crystal & space group & case & functional & remark & result \\
\hline
Hg4PbTe5 & R-3m & on the lattice of Cd4PbTe5 & HISS & - & mean density of states in a window of roughly ±0.2 eV centred on E$_F$ 0.328 states/eV per atom \\
Cu$_2$SrO$_3$ & Cmmm & under uniaxial strain of +1.5% in the [001] direction & r²SCAN & - & mean density of states in a window of roughly ±0.2 eV centred on E$_F$ 0.308 states/eV per atom; energy difference ΔE with respect to the unstrained lattice 0.745 meV atom⁻¹; uniaxial stress σ (positive in tension) 1.540 GPa \\
Mn5PtNi2 & I4/mmm & - & GGA-PBEsol & doubtful & mean density of states in a window of roughly ±0.2 eV centred on E$_F$ 1.137 states/eV per atom; spin polarization ratio near the Fermi energy 21.95 %; highest spin moment of any atom 2.503 Bohr magnetons \\
MoCrHf$_2$N$_2$ & Amm2 & - & r²SCAN & - & mean density of states in a window of roughly ±0.2 eV centred on E$_F$ 0.561 states/eV per atom \\
In$_3$Pt$_2$ & P$\bar{3}$m1 & under uniaxial strain of -4.5% in the [0001] direction & GGA-PBEsol & - & mean density of states in a window of roughly ±0.2 eV centred on E$_F$ 0.231 states/eV per atom; uniaxial stress σ (positive in tension) -8.870 GPa \\
Ru$_2$B$_3$ & P6$_3$/mmc & - & OFR2 & - & mean density of states in a window of roughly ±0.2 eV centred on E$_F$ 0.201 states/eV per atom \\
body-centered cubic Mo & - & uniaxial [001] strain of +2.4%, laterally clamped & WC & - & mean density of states in a window of roughly ±0.2 eV centred on E$_F$ 0.642 states/eV per atom; Fermi-surface average of v$_F$ 7.653 10⁵ m/s \\
AlPd$_6$Ta & P4/mmm & - & revTPSS & - & mean density of states in a window of roughly ±0.2 eV centred on E$_F$ 0.134 states/eV per atom \\
TaNb$_2$SiGe$_5$ & C2 & +2.4% (001) biaxial strain, out-of-plane dimension fixed & LDA & - & mean density of states in a window of roughly ±0.2 eV centred on E$_F$ 0.393 states/eV per atom \\
Ga$_2$IrLa & Cmcm & - & r²SCAN & - & mean density of states in a window of roughly ±0.2 eV centred on E$_F$ 0.612 states/eV per atom \\
NbHfBa$_2$Se$_6$ & P4/mmm & - & HSE06 & - & mean density of states in a window of roughly ±0.2 eV centred on E$_F$ 0.208 states/eV per atom \\
CrIr3 & Pm-3m & +0.75% uniaxial strain along [111] & GGA-PBEsol & - & mean density of states in a window of roughly ±0.2 eV centred on E$_F$ 0.709 states/eV per atom; Fermi-surface average of v$_F$ 5.816 10⁵ m/s; spin polarization ratio near the Fermi energy 40.52 %; highest spin moment of any atom 1.616 Bohr magnetons; energy difference ΔE with respect to the unstrained lattice 1.545 meV atom⁻¹; uniaxial stress σ (positive in tension) 5.013 GPa \\